Within r²SCAN, a neutral C vacancy in Mo2BC in Cmcm (C-rich) is found to have a defect formation energy of -0.02 eV.